Q: What does LAK give for PdAl₂ (#225) (+3.6% biaxial strain in the (001) plane, other dimensions held)?
A: The calculated band gap is 0.0 eV.

Task: estimate the HSE06 result for NbPd2Zn (I4/mmm).
Answer: V/N 15 Å^3/atom